Simulation summary

* clean Rh(111), surface Rh atom (bonded to 9 Rh, and to Br of the adsorbate; 0.1 Å above the adsorbate-free surface's top heavy atom; one of 3 alike) beside intact adsorbed SiBr4, adsorbed at an areal density of 1.01/nm²: r²SCAN ΔSCF on r²SCAN+rVV10 geometries (remark: its lab check passed, but had no case like this; at best metastable, as a reacted form is lower) Rh 3d5/2 BE (vs. E$_F$, one-point calibration to experiment) 306.85 eV, Rh 3d5/2 core-level shift with respect to the substrate line -0.37 eV, Rh 3d5/2 BE shift from the substrate line (initial-state part only) -0.43 eV, final-state (screening) contribution to the Rh 3d5/2 binding energy shift from the substrate line 0.06 eV